DFT results

crystal, symmetry, case, functional, remark, substitutional energy [eV]
hexagonal Hf4C2AsTe, P-6m2, "substitutional Ti on the Hf site (site 1 of 2), site fraction 1/16", OFR2, doubtful: it includes the strain energy of another functional's geometry, 0.32
tetragonal Ba2PdCuN, P4/mmm, "substitutional As on the N site, site fraction 1/6", PBEsol, -, 0.75
tetragonal Ti2Pt2NiCuAl2, P-4m2, "substitutional Ag on the Ni site, site fraction 1/4", r2SCAN+rVV10, -, 0.96
orthorhombic HfP2S6, Fdd2, "substitutional Ge on the P site, site fraction 1/8", PET-MAD-S 1.6 (machine-learned potential), -, 0.59
triclinic Hf2Zr2C3, P-1, "substitutional N on the C site (next to 3 Hf and 3 Zr), site fraction 1/12", HSE06, doubtful: it includes the strain energy of another functional's geometry, -1.77
Ba2SrIn2As4, P-1, "Ge substituting for As (3-fold site), 1 in 16", optPBE-vdW, doubtful: it includes the strain energy of another functional's geometry, 0.91
tetragonal SnSi7Ge8, P-4m2, "substitutional Al on the Si site (site 3 of 4), site fraction 1/14", PBEsol, -, 0.23
NbMoS3Se, P1, "Sb substituting for Se, 1 in 6", rev-vdW-DF2, doubtful: it includes the strain energy of another functional's geometry, 1.58
CuInTe2, I-42d, "Lu substituting for In, 1 in 8", SevenNet-l3i5 (machine-learned potential), -, -1.42
tetragonal La4SnSb2, I-42d, "substitutional Ge on the Sn site, site fraction 1/4", HSE06, -, -0.01
orthorhombic CsGdMnSe3, Cmcm, "substitutional Sb on the Se site (next to 2 Mn), site fraction 1/18", PBEsol, not the ground state; doubtful, 2.35
Sr2SnO4, P42/ncm, "Br substituting for O (site 3 of 3), 1 in 16", PBEsol, -, 3.70
cubic Mg8SiSn3, Pm-3m, "substitutional Bi on the Sn site, site fraction 1/6", LDA, doubtful: it includes the strain energy of another functional's geometry, 0.09
orthorhombic La5Ru2Zn, Fmmm, "substitutional Hf on the La site (3-fold site), site fraction 1/20", PBEsol, -, 0.54
trigonal Ni2In3, P-3m1, "substitutional Cu on the Ni site, site fraction 1/12", PBEsol, -, 0.42
tetragonal calcium dichloride, P4_2/mnm, "substitutional Y on the Ca site, site fraction 1/8", HSE06, -, 1.88
TaWMoCo9, R3m, "Zr substituting for Ta, 1 in 4", r2SCAN, -, 0.31
InAl5Sb6, P3m1, "Pb substituting for In, 1 in 4", HSE06, doubtful: it includes the strain energy of another functional's geometry, 1.34
M'-LuTaO4, P2/c, "Sr substituting for Lu, 1 in 4", GAM, doubtful: it includes the strain energy of another functional's geometry, 3.59
monoclinic tin ditelluride, C2/m, "substitutional Sb on the Te site, site fraction 1/16", HSE06, doubtful: it includes the strain energy of another functional's geometry, 0.24
hexagonal La3TiAlS7, P6_3, "substitutional Cl on the S site (site 3 of 3), site fraction 1/14", HSE06, "doubtful: the cells may be in different spin or electronic states, so their differences needn't come from the stated change", 0.17
titania-II, -, "substitutional Lu on the Ti site, site fraction 1/16", r2SCAN+D3(BJ)-ATM, -, 1.82
ZrNb3C2N2, P4/mmm, "Hf substituting for Zr, 1 in 4", r2SCAN, -, -0.20
cubic Ba3GeO5, P-43m, "substitutional Ca on the Ba site, site fraction 1/12", HSE06, doubtful: it includes the strain energy of another functional's geometry, -0.02